{"formula": "RuLaSi3", "sg": "I4mm, tetragonal", "xc": "PET-MAD-S 1.6 (machine-learned potential)", "wavenumber of the lowest-lying optical phonon at the Brillouin zone centre (negative if imaginary) [cm-1]": 118.4}
{"formula": "Zn2CdHgS3Se", "sg": "Amm2", "case": "+0.75% biaxial strain in the (100) plane", "xc": "HSE06 hybrid DFT", "wavenumber of the lowest-lying optical phonon at the Brillouin zone centre (negative if imaginary) [cm-1]": 32.60}
{"formula": "BiScSr2O6", "sg": "R-3, rhombohedral", "case": "at the lattice parameters of Ba2ScBiO6", "xc": "HSE06 hybrid DFT", "wavenumber of the lowest-lying optical phonon at the Brillouin zone centre (negative if imaginary) [cm-1]": -28.69}
{"formula": "V2NbTaN4", "sg": "Pmm2, orthorhombic", "xc": "DFT (PBEsol)", "wavenumber of the lowest-lying optical phonon at the Brillouin zone centre (negative if imaginary) [cm-1]": 193.0}
{"formula": "MgSiAsP", "sg": "I212121, orthorhombic", "xc": "PET-OMat-S (machine-learned potential)", "wavenumber of the lowest-lying optical phonon at the Brillouin zone centre (negative if imaginary) [cm-1]": 93.74}
{"formula": "SnCdK2S4", "sg": "C2, monoclinic", "case": "+0.8% uniaxial deformation along [010]", "xc": "DFT (PBEsol)", "wavenumber of the lowest-lying optical phonon at the Brillouin zone centre (negative if imaginary) [cm-1]": 56.32, "mean electronic dielectric constant ε∞": 4.688, "orientationally averaged refractive index in the long-wavelength limit": 2.165}
{"formula": "Pb2Hg2MgS5", "sg": "Imm2, orthorhombic", "xc": "PET-OMAD-S (machine-learned potential)", "wavenumber of the lowest-lying optical phonon at the Brillouin zone centre (negative if imaginary) [cm-1]": -37.39}
{"formula": "BaCdIn3", "sg": "I-4m2", "case": "-1% uniaxial strain along [100]", "xc": "DFT (PBEsol)", "wavenumber of the lowest-lying optical phonon at the Brillouin zone centre (negative if imaginary) [cm-1]": 31.14}
{"formula": "HgCu2SiSeS2Te", "sg": "Cm, monoclinic", "case": "-1.5% uniaxial deformation along [100]", "xc": "DFT (PBEsol)", "wavenumber of the lowest-lying optical phonon at the Brillouin zone centre (negative if imaginary) [cm-1]": 24.90}
{"formula": "InZnGe3", "sg": "Cm, monoclinic", "xc": "r2SCAN meta-GGA", "wavenumber of the lowest-lying optical phonon at the Brillouin zone centre (negative if imaginary) [cm-1]": 22.48}
{"formula": "Zn2La2PSbO2", "sg": "P4mm, tetragonal", "case": "-1.5% uniaxial deformation along [100]", "xc": "DFT (PBEsol)", "wavenumber of the lowest-lying optical phonon at the Brillouin zone centre (negative if imaginary) [cm-1]": 63.74}
{"formula": "NiSi2", "sg": "Fm-3m, cubic", "case": "under biaxial strain of +2.25% in the (110) plane", "xc": "HSE06 hybrid DFT", "wavenumber of the lowest-lying optical phonon at the Brillouin zone centre (negative if imaginary) [cm-1]": 275.9}
{"formula": "TiIrCu", "sg": "Cmcm", "case": "on the lattice of ZrIrCu", "xc": "PET-OMAD-S (machine-learned potential)", "wavenumber of the lowest-lying optical phonon at the Brillouin zone centre (negative if imaginary) [cm-1]": 60.51}
{"formula": "SnZrSSe3", "sg": "P3m1, trigonal", "case": "at p = 2 GPa", "xc": "DFT-LDA", "wavenumber of the lowest-lying optical phonon at the Brillouin zone centre (negative if imaginary) [cm-1]": 30.90}
{"formula": "MoZr5C2N4", "sg": "P-6m2, hexagonal", "xc": "PET-OMAD-S (machine-learned potential)", "wavenumber of the lowest-lying optical phonon at the Brillouin zone centre (negative if imaginary) [cm-1]": 74.11}
{"formula": "ScRhZn2", "sg": "I4/mmm", "xc": "PET-OMat-S (machine-learned potential)", "wavenumber of the lowest-lying optical phonon at the Brillouin zone centre (negative if imaginary) [cm-1]": 132.7}
{"formula": "Lu2B", "sg": "R-3m, rhombohedral", "case": "at the lattice parameters of Gd2B", "xc": "SevenNet-l3i5 (machine-learned potential)", "wavenumber of the lowest-lying optical phonon at the Brillouin zone centre (negative if imaginary) [cm-1]": 72.67}
{"formula": "cubic TiSrO3", "sg": "Pm-3m, cubic", "case": "strained +2.25% in shear between [110] and [001]", "xc": "r2SCAN+D3(BJ)-ATM", "wavenumber of the lowest-lying optical phonon at the Brillouin zone centre (negative if imaginary) [cm-1]": -86.47, "mean electronic dielectric constant ε∞": 5.634, "orientationally averaged refractive index in the long-wavelength limit": 2.374, "experiment": "unstrained TiSrO3 (Pm-3m): electronic permittivity = 6.2 (from n squared); unstrained TiSrO3 (cubic, Pm-3m): refractive index = 2.41 (mean index)"}
{"formula": "Ba2Br5", "sg": "Ibam, orthorhombic", "xc": "DFT (PBEsol)", "wavenumber of the lowest-lying optical phonon at the Brillouin zone centre (negative if imaginary) [cm-1]": 41.60}
{"formula": "Co3Fe2Ge", "sg": "P-3m1, trigonal", "case": "-2% uniaxial deformation along [0001]", "xc": "MACE-MPA-0 (machine-learned potential)", "wavenumber of the lowest-lying optical phonon at the Brillouin zone centre (negative if imaginary) [cm-1]": 142.3}
{"formula": "ZnRb2Cl4", "sg": "I4/mmm, tetragonal", "xc": "DFT (PBEsol)", "wavenumber of the lowest-lying optical phonon at the Brillouin zone centre (negative if imaginary) [cm-1]": 54.62, "mean electronic dielectric constant ε∞": 2.992, "orientationally averaged refractive index in the long-wavelength limit": 1.730, "birefringence (ne − no)": -0.052}
{"formula": "Be3HgTe4", "sg": "P-43m", "case": "-3% biaxial strain in the (110) plane", "xc": "r2SCAN meta-GGA", "wavenumber of the lowest-lying optical phonon at the Brillouin zone centre (negative if imaginary) [cm-1]": 50.30}
{"formula": "TaRhCoZn", "sg": "I-4m2", "case": "at 10 GPa", "xc": "MACE-MPA-0 (machine-learned potential)", "wavenumber of the lowest-lying optical phonon at the Brillouin zone centre (negative if imaginary) [cm-1]": 133.1}
{"formula": "ordered HgSe0.8Te0.2", "sg": "R3m, rhombohedral", "xc": "r2SCAN meta-GGA", "wavenumber of the lowest-lying optical phonon at the Brillouin zone centre (negative if imaginary) [cm-1]": 14.87}
{"formula": "HfTa4", "sg": "C2/m", "xc": "DFT (PBEsol)", "wavenumber of the lowest-lying optical phonon at the Brillouin zone centre (negative if imaginary) [cm-1]": 54.19}
{"formula": "Ba2MgCaSe4", "sg": "P2/m", "xc": "r2SCAN meta-GGA", "wavenumber of the lowest-lying optical phonon at the Brillouin zone centre (negative if imaginary) [cm-1]": 54.95, "mean electronic dielectric constant ε∞": 5.315, "orientationally averaged refractive index in the long-wavelength limit": 2.305}
{"formula": "LiNbO3-type MgTiO3", "sg": "R3c", "xc": "r2SCAN meta-GGA", "wavenumber of the lowest-lying optical phonon at the Brillouin zone centre (negative if imaginary) [cm-1]": 250.0, "mean electronic dielectric constant ε∞": 4.691, "orientationally averaged refractive index in the long-wavelength limit": 2.166, "birefringence (ne − no)": -0.113, "experiment": "MgTiO3 (geikielite (hexagonal), R-3): refractive index = 2.19 (mean index)"}
{"formula": "ZnAlGaSe3Te", "sg": "P1", "xc": "DFT (PBEsol)", "wavenumber of the lowest-lying optical phonon at the Brillouin zone centre (negative if imaginary) [cm-1]": 70.28, "mean electronic dielectric constant ε∞": 7.923, "orientationally averaged refractive index in the long-wavelength limit": 2.815}
{"formula": "NaPH2", "sg": "Imm2, orthorhombic", "xc": "SOGGA", "wavenumber of the lowest-lying optical phonon at the Brillouin zone centre (negative if imaginary) [cm-1]": 101.7}
{"formula": "Cd2Sn2P3Sb", "sg": "C2", "case": "+4.5% biaxial strain in the (010) plane, other dimensions held", "xc": "r2SCAN meta-GGA", "wavenumber of the lowest-lying optical phonon at the Brillouin zone centre (negative if imaginary) [cm-1]": 54.00}
{"formula": "SrCsCO3F", "sg": "P-6m2, hexagonal", "xc": "vdW-DF2", "wavenumber of the lowest-lying optical phonon at the Brillouin zone centre (negative if imaginary) [cm-1]": 90.89}
{"formula": "B-type Y2O3", "xc": "r2SCAN meta-GGA", "wavenumber of the lowest-lying optical phonon at the Brillouin zone centre (negative if imaginary) [cm-1]": 92.11, "mean electronic dielectric constant ε∞": 4.035, "orientationally averaged refractive index in the long-wavelength limit": 2.009, "experiment": "refractive index = 1.97 (B-type, at 589 nm, only one index listed); Y2O3 (Ia-3): electronic permittivity = 3.64"}